First-principles data

Formula  Space group  System  Functional  Remark  Hole effective mass (harmonic mean over directions) [mₑ]
Zn2CdTe3  Imm2, no. 44  -  r²SCAN+D4  -  0.254
ThCsS2F  P21/m, no. 11  -  SCAN  doubtful  2.568
MgI2  R-3m, no. 166  two-dimensional crystal, 1L  r²SCAN+D3(BJ)  -  0.620
Cs2SbOF5  I4mm  -  PBEsol+D3(BJ)  doubtful  3.836
PdTl2Cl6  Fm-3m  -  GGA-PBEsol  doubtful  1.775
SnSSe  C2/m  -  rVV10  doubtful  0.712
B3PAsSb  Cm  -  MS1  -  0.271
BaGaAlSe4  P4/nbm  -  r²SCAN  doubtful  0.656